Compound, Symmetry, Case, Theory, Remark, Result
Ag2Pd3Mg, "P-3m1, no. 164", -, DFT (r2SCAN), -, lowest ω_opt(Γ) (< 0 if imaginary) 85.64 cm-1
Al2GaLa2Ge, "P-6m2, no. 187", +0.5% biaxial strain in the (0001) plane, DFT (r2SCAN), -, lowest ω_opt(Γ) (< 0 if imaginary) 44.22 cm-1
SnHfO4, "Cmmm, no. 65", -, PET-MAD-S 1.6+D3(BJ) (machine-learned potential), -, lowest ω_opt(Γ) (< 0 if imaginary) 115.4 cm-1; average lattice thermal conductivity at 300 K 32.93 W/(m K); mean κ_lat of the monoisotopic crystal at T = 300 K 33.58 W/(m K)
Sn2PtS6, P-3m1, -, rev-vdW-DF2, -, lowest ω_opt(Γ) (< 0 if imaginary) 25.01 cm-1
Pd4Au, Immm, "+1.5% biaxial strain in the (010) plane, other dimensions held", PET-OMAD-S (machine-learned potential), -, lowest ω_opt(Γ) (< 0 if imaginary) 66.28 cm-1
Al5P3As2, "Cm, no. 8", -, MACE-MPA-0 (machine-learned potential), -, lowest ω_opt(Γ) (< 0 if imaginary) 95.04 cm-1
Cu4RhNb, "F-43m, no. 216", at 3 GPa, DFT (r2SCAN), -, lowest ω_opt(Γ) (< 0 if imaginary) 101.7 cm-1
Hg2Pb2S3Se, "R-3m, no. 166", -, PET-OMAD-S (machine-learned potential), -, lowest ω_opt(Γ) (< 0 if imaginary) -94.67 cm-1
SiGe7, "P-4m2, no. 115", -, DFT-LDA, -, lowest ω_opt(Γ) (< 0 if imaginary) 68.69 cm-1
RuNaF6, "R-3, no. 148", -0.5% biaxial strain in the (0001) plane, PET-OMat-S (machine-learned potential), doubtful: it relaxed to a cell whose proportions differ from the given one's by over 8%, lowest ω_opt(Γ) (< 0 if imaginary) 48.98 cm-1
GaPdZrLi, "F-43m, no. 216", -, PET-OMAD-S (machine-learned potential), -, lowest ω_opt(Γ) (< 0 if imaginary) 158.9 cm-1; average lattice thermal conductivity at 300 K 5.819 W/(m K); mean κ_lat of the monoisotopic crystal at T = 300 K 6.014 W/(m K)
Ca4H6BrCl, "C2/m, no. 12", -, DFT (r2SCAN), -, lowest ω_opt(Γ) (< 0 if imaginary) 98.52 cm-1; mean high-frequency relative permittivity 4.276; long-wavelength index of refraction (isotropic average) 2.068